First-principles data

At the PBEsol+DMFT level, D03 Fe<sub>3</sub>Ga shows a largest lasting moment of a d shell in the paramagnet of 2.265 μB and a largest instantaneous moment of a d shell of 2.569 μB. According to vdW-DF3-opt1, a 2D sheet of ZrTi<sub>2</sub>Se<sub>6</sub> in C2/m (2 layers) has a density of states within about 0.2 eV of the Fermi level of 0.227 states/eV per atom. At the optB86b-vdW level, a neutral Mo-on-Hf antisite in HfTiMoCo in F-43m (32-atom cell, from the pure elements) (remark: doubtful: it includes the strain energy of another functional's geometry) shows a formation energy of 0.16 eV. According to HSE06, Zn<sub>2</sub>HfSnO<sub>6</sub> in P2<sub>1</sub>/c has a computed band gap of 4.26 eV. According to rVV10, P substituting for Se (site 4 of 6) in ZrSn4S4Se6 in P3m1 (1 in 18) (remark: doubtful) has a net spin moment of the cell of 0.995 μB and a largest spin moment on one atom of 0.199 μB. At the LDA level, ordered In<sub>0.5</sub>Ga<sub>0.5</sub>S<sub>0.5</sub>Se<sub>0.5</sub> in Pmn2<sub>1</sub> shows a hole mass (harmonic mean over directions) of 0.433 m_e. According to LDA, neutral C at an interstitial site in NiHfP<sub>2</sub> in P4/nmm (32-atom cell, from the pure elements) (remark: doubtful: it includes the strain energy of another functional's geometry) has a formation energy of 3.19 eV. According to PET-OMat-S+D3(BJ) (machine-learned potential), Br on the Se site (site 1 of 2) in Cu<sub>3</sub>PS<sub>2</sub>Se<sub>2</sub> in Pmn2<sub>1</sub> (1 in 8) has a substitution energy of 0.03 eV.